r2SCAN+rVV10 gives the (101) surface plane of CaSbAs2 [P-1] a work function Φ of 4.7 eV.
DFT-r2SCAN gives PdCu2GeO5 [P2/m] a heat of formation of -1.0 eV/atom.